Computed values

r2SCAN+rVV10 predicts that wurtzite AlN co-doped with Mg (16.7% of cation sites) and Zr (16.7% of cation sites) ((0001) film, biaxial strain ε = +2%, one quasi-random cation arrangement in an Al32Mg8Zr8N48 cell) (remark: not checked against measurements) has a unit-cell edge length a of 3.308 Å and a unit-cell parameter c of 4.924 Å.
PBE0-D3(BJ) gives the gas-phase reaction Zn(OMe)2 + H2O → Zn(OH)(OMe) + MeOH (remark: not checked against measurements) a ΔH_rxn at 298 K of -7.0 kJ mol⁻¹ and an entropy of reaction at 298 K and 1 bar of 20 J/(mol K).
DFT-r2SCAN gives rock salt Al0.75Sc0.25N with Be on 4.17% of the cation sites and O on 4.17% of the anion sites (stress-free, one quasi-random Al34Sc12Be2N46O2 cell) (remark: not checked against measurements) a unit-cell edge length a of 4.174 Å.
r2SCAN+rVV10 gives the reaction N-SiH2Cl* + NH2 → N-SiHCl* + NH3 (hydrogen abstraction by a radical; following N-H* + SiH2Cl2 → N-SiH2Cl* + HCl; the grafted Si is bonded to one NH of the surface) on β-Si3N4(0001) with 6.0 NH2 and 6.0 NH per nm² (1.50 nm² cell) a saddle-point distance R(N···H) of the bond formed in the reaction of 1.60 Å, a saddle-point distance R(Si···H) of the bond broken in the reaction of 1.56 Å and a lower bound on the imaginary barrier frequency ω‡ of 382 cm-1.
ωB97X-D3(BJ) gives gaseous RuI2(CO)4⁻ (doublet, in loosely held pieces, anion of: tetracarbonyldiiodoruthenium) a shortest Ru–I distance of 2.701 Å and a shortest Ru–C distance of 1.875 Å.
r2SCAN+rVV10 gives C on S's site in 1T-HfS2 in P-3m1 a Q_Bader(C), q = +2 of -0.98 e, a Q_Bader(C), q = +1 of -1.15 e and a Q_Bader(C), q = -2 of -1.73 e.
r2SCAN with HSE06 band edges predicts that a Si_N center in orthorhombic Ta3N5 (8f Wyckoff site, 4 Ta neighbours at a mean 2.12 Å, Δμ_Si = -1.62 eV, Δμ_N = -1.02 eV) (remark: a lower state may be missing; not checked against measurements) has a formation energy E_f of the defect with charge +5 for a Fermi level at the top of the valence band of -4.48 eV and a formation energy E_f of the defect with charge +3 for a Fermi level at the top of the valence band of -0.74 eV.
r2SCAN+rVV10 predicts that tetrakis(dimethylamido)hafnium adsorbed on a full inhibitor layer of acetylacetone (enol) (bound by Hacac → C5H7O2* + ½ H2; 2.7 per nm²), less one molecule per cell, on clean W(110) (1.48 nm² supercell) (remark: not checked against measurements) has an adsorption energy of the intact molecule, negative when bound of -0.92 eV.
rev-vdW-DF2 gives an adlayer of iPr-dad on Ni/Si-terminated NiSi(111) (1.54 nm² cell, iPr-dad: 1,4-diisopropyl-1,4-diazabutadiene) a work function for an areal density of 2.6 adsorbates per nm² of 3.04 eV and an average Bader charge per adsorbate at a coverage of 2.6 nm⁻² of -1.48 e.
rev-vdW-DF2 gives an antiparallel bilayer of WS2 on MoS2 midway between AbA BaB and AbA CbC stacking (sites lettered from the bottom, anions in capitals, strained to a common lattice, in an applied vertical field D/ε0, positive upward, atoms held fixed) (remark: not checked against measurements) an energy relative to AbA BaB stacking at -2 V/nm of 21.52 meV per unit cell, an energy relative to AbA BaB stacking at -1 V/nm of 21.55 meV per unit cell, an energy relative to AbA BaB stacking at -0.4 V/nm of 21.57 meV per unit cell, an energy relative to AbA BaB stacking at 0 V/nm of 21.58 meV per unit cell, an energy relative to AbA BaB stacking at 0.4 V/nm of 21.58 meV per unit cell and an energy relative to AbA BaB stacking at 1 V/nm of 21.59 meV per unit cell.
B2GP-PLYP-D3(BJ)//ωB97X-D3(BJ) gives the gas-phase dissociative electron attachment e⁻ + [InF3]2 → InF3⁻ + InF3 (remark: not checked against measurements) a minimum energy thermochemically required for the reaction at 0 K of -0.35 eV.
r2SCAN + T-matrix and Boltzmann transport gives H on O's site in α-Ga2O3 in R-3c (charge +1, no free-carrier scattering, 1e20 defects/cm³) (remark: this method missed its lab check on dopants that give free carriers) an average phonon-defect relaxation rate 1/τ at 1.5 THz, mass mismatch only of 0.0094 ns⁻¹, an average phonon-defect relaxation rate 1/τ at 2 THz, mass mismatch only of 0.028 ns⁻¹, an average phonon-defect relaxation rate 1/τ at 3 THz, mass mismatch only of 0.12 ns⁻¹, an average phonon-defect relaxation rate 1/τ at 4 THz, mass mismatch only of 0.30 ns⁻¹, an average phonon-defect relaxation rate 1/τ at 6 THz, mass mismatch only of 0.23 ns⁻¹ and an average phonon-defect relaxation rate 1/τ at 8 THz, mass mismatch only of 1.1 ns⁻¹.
DFT-r2SCAN gives an O atom (bonded to 2 In and 1 Zn; 3.12 Å from the defect) at interstitial H (charge -1; as a hydroxyl; nearest metals Zn at 2.4 Å, In at 2.6 Å, In at 3.0 Å, Ga at 3.2 Å and Ga at 3.2 Å) in low-density amorphous InGaZnO4 (5.24 g/cm³) (remark: not checked against measurements; a learned potential made the glass; metals trap two of the electrons, and in HSE06 such forms are almost never as stable as charge +1; includes a lasting rearrangement of the glass; without the cell's charged background, about 0.2 eV higher per unit of positive charge; with the core hole its sign may differ) an initial-state O 1s core-level binding energy shift relative to the O average in the defect-free film of -0.44 eV and a defect-induced initial-state shift in the O 1s binding energy of the same atom of 0.10 eV.
rev-vdW-DF2 predicts that cyclo[CCCH2CH2CHCHCH2CH](ads) + O(ads) → cyclo[CCCH2CHCHCHCH2CH](ads) + OH(ads) on Rh(211) (remark: this method missed its lab check) has a barrier height from the separately adsorbed reactants of 1.49 eV.
rev-vdW-DF2//PBE0-D3(BJ) gives the gas-phase reaction SiCl3OC(CH3)(CHC(CH3)(O)) → CH3C(O)CHCCH2 + SiCl3OH (remark: not checked against measurements) a ΔrH(298 K) of 129.0 kJ mol⁻¹.
harmonic transition-state theory on r2SCAN+rVV10//rev-vdW-DF2 predicts that TiI4* → TiI3* + I* on C49 TiSi2(021) (Si-terminated, a < c < b setting) (remark: the same calculation in rev-vdW-DF2 missed its lab check on barriers; the saddle has no imaginary mode on a rigid slab; the surface itself rearranges; it probably has a faster way to split) has a log10(k_rev/s⁻¹) at 300 °C, per site at unit coverages of 6.2 and a log10 of the reactive sticking probability at 300 °C of 0.0.